We ran r²SCAN+rVV10 on C16H14F2O3S (space group P1, triclinic) and found that its Bader volume averaged over C sites is 9.9 Å³, its Bader volume averaged over H sites is 6.3 Å³, its Bader volume averaged over O sites is 15.3 Å³, its Bader volume averaged over S sites is 14.2 Å³ and its Bader volume averaged over F sites is 15.4 Å³.
When LiPO3 (space group P21/c, monoclinic) is calculated with r²SCAN, the Bader volume averaged over Li sites is 3.3 Å³, the Bader volume averaged over P sites is 2.9 Å³ and the Bader volume averaged over O sites is 17.4 Å³.
We ran r²SCAN on Ho2CoGa8 (space group P4/mmm, tetragonal) and found that its Bader volume averaged over Ho sites is 15.6 Å³, its Bader volume averaged over Co sites is 13.9 Å³ and its Bader volume averaged over Ga sites is 18.3 Å³.
We ran r²SCAN+rVV10 on RbDyS2 (space group R-3m, rhombohedral) and found that its Bader volume averaged over Rb sites is 27.0 Å³, its Bader volume averaged over Dy sites is 15.8 Å³ and its Bader volume averaged over S sites is 32.3 Å³.
When SrSn2Sb (space group P4/mmm) is calculated with r²SCAN+rVV10, the Bader volume averaged over Sr sites is 18.6 Å³, the Bader volume averaged over Sn sites is 30.2 Å³ and the Bader volume averaged over Sb sites is 34.3 Å³.
We ran r²SCAN on Ca2WN3 (space group P-1, triclinic) and found that its Bader volume averaged over Ca sites is 12.9 Å³, its Bader volume averaged over W sites is 13.7 Å³ and its Bader volume averaged over N sites is 17.3 Å³.
We ran r²SCAN+rVV10 on C12H12N2O2 (space group C2/c, monoclinic) and found that its Bader volume averaged over C sites is 9.9 Å³, its Bader volume averaged over H sites is 5.8 Å³, its Bader volume averaged over O sites is 14.9 Å³ and its Bader volume averaged over N sites is 9.0 Å³.
When Zr2OS3 (space group C2/m) is calculated with r²SCAN, the Bader volume averaged over Zr sites is 11.8 Å³, the Bader volume averaged over O sites is 12.8 Å³ and the Bader volume averaged over S sites is 25.7 Å³.
We ran r²SCAN on LaPt4Ga (space group Cmmm, orthorhombic) and found that its Bader volume averaged over La sites is 20.0 Å³, its Bader volume averaged over Pt sites is 19.6 Å³ and its Bader volume averaged over Ga sites is 12.1 Å³.
When AgAu5Al4 (space group Immm) is calculated with r²SCAN, the Bader volume averaged over Ag sites is 16.3 Å³, the Bader volume averaged over Au sites is 25.0 Å³ and the Bader volume averaged over Al sites is 8.6 Å³.
When TaPt6Cu (space group P4/mmm, tetragonal) is calculated with r²SCAN, the Bader volume averaged over Ta sites is 11.3 Å³, the Bader volume averaged over Pt sites is 16.4 Å³ and the Bader volume averaged over Cu sites is 10.4 Å³.
We ran r²SCAN+rVV10 on C14H12N2O4SZn (space group P-1, triclinic) and found that its Bader volume averaged over N sites is 12.7 Å³, its Bader volume averaged over H sites is 6.4 Å³, its Bader volume averaged over Zn sites is 10.9 Å³, its Bader volume averaged over C sites is 9.6 Å³, its Bader volume averaged over O sites is 16.8 Å³ and its Bader volume averaged over S sites is 3.6 Å³.
When C3H10Cl2N2Pt (space group Pbcm) is calculated with r²SCAN+rVV10, the Bader volume averaged over N sites is 11.1 Å³, the Bader volume averaged over H sites is 5.2 Å³, the Bader volume averaged over Pt sites is 20.7 Å³, the Bader volume averaged over C sites is 8.0 Å³ and the Bader volume averaged over Cl sites is 30.1 Å³.
We ran r²SCAN on ErPtGe (space group Pnma, orthorhombic) and found that its Bader volume averaged over Er sites is 15.0 Å³, its Bader volume averaged over Pt sites is 24.3 Å³ and its Bader volume averaged over Ge sites is 17.3 Å³.
When Mg2Pd6Ag (space group P42/mnm, tetragonal) is calculated with r²SCAN, the Bader volume averaged over Mg sites is 5.5 Å³, the Bader volume averaged over Pd sites is 18.4 Å³ and the Bader volume averaged over Ag sites is 17.6 Å³.
When ScFe5 (space group F-43m, cubic) is calculated with r²SCAN, the Bader volume averaged over Sc sites is 10.2 Å³ and the Bader volume averaged over Fe sites is 13.9 Å³.